Computed values

According to HSE06 with spin-orbit coupling, ferroelectric orthorhombic HfO2 has a HSE06 overall share of valence-band-edge spins along a single axis of 100 % and a valley splitting energy at the top of the valence band with the HSE06 hybrid functional of 0.000 meV. At the HSE06 with spin-orbit coupling level, Na2PdTeS (Cm) shows a HSE06 overall share of valence-band-edge spins along a single axis of 96 %, a valley splitting energy at the top of the valence band with the HSE06 hybrid functional of 0.000 meV and a HSE06 Rashba fraction of the VBM spin texture of 47 %.